BEEF-vdW gives ordered Mg₀.₅Zn₀.₅O in Pmmn a ΔH_f of -2.07 eV atom⁻¹.